DFT results

compound  symmetry  case  measured  functional  result
Cl2 Zn1  P-3m1  -  Cl2 Zn1 (phase not stated): density = 2.91 g/cm³  rev-vdW-DF2  density 3.563 g/cc; average nearest-neighbor distance 2.473 Å; unit cell dimension a 3.562 Å; lattice constant c 5.779 Å; mean distance between the zinc site and the 6 closest atoms 2.473 Å
As1 In2 Sb1  P-4m2  -  -  DFT (PBEsol)  density 5.641 g/cc; average nearest-neighbor distance 2.702 Å; unit cell dimension a 4.461 Å; lattice constant c 6.305 Å; mean distance between the antimony site and the 4 closest atoms 2.794 Å
Ga1 In1 N1 Sb1  Pmm2  -  -  DFT (PBE)  density 6.102 g/cc; average nearest-neighbor distance 2.241 Å; unit cell dimension a 3.300 Å; b lattice parameter 4.299 Å; lattice constant c 6.145 Å; mean distance between the nitrogen site and the 4 closest atoms 2.143 Å
In2Al3P5  R3m  -  -  DFT (PBE)  density 3.368 g/cc; average nearest-neighbor distance 2.415 Å; unit cell dimension a 4.016 Å; lattice constant c 49.28 Å; mean distance between the phosphorus site and the 4 closest atoms 2.463 Å
Ni7 Pd2 Sn3  P3m1  -  -  DFT (PBEsol)  density 10.19 g/cc; average nearest-neighbor distance 2.510 Å; unit cell dimension a 4.215 Å; lattice constant c 10.38 Å; d_avg (Ni site to first-shell neighbours) 2.661 Å
MgAu2SiO4  P-3m1  -  -  DFT (PBE)  density 7.671 g/cc; average nearest-neighbor distance 1.970 Å; unit cell dimension a 2.865 Å; d_avg (Au site to first-shell neighbours) 2.075 Å
cassiterite (SnO2)  -  -  density = 6.95 g/cm³ (298 K), a = 4.74 Å  r2SCAN meta-GGA  density 6.902 g/cc; unit cell dimension a 4.760 Å; lattice constant c 3.201 Å
bcc Fe  Im-3m  +1% (001) biaxial strain  unstrained Fe (bc cubic, Im-3m): density = 7.86 g/cm³ (293 K)  DFT (PBE)  density 8.094 g/cc; average nearest-neighbor distance 2.460 Å; minimum first-shell coordination distance d_min of Fe 2.460 Å; longest Fe bond length in the first coordination shell 2.460 Å; relative change in the (001) interplanar spacing -0.994 %